With r2SCAN meta-GGA, we obtain for carbon substituting for magnesium (C_{Mg}) in MgO (Fm-3m, cubic) (defect charge +2, C relaxes away from the ideal site) a C off-centering distance d_off of 0.95 Å.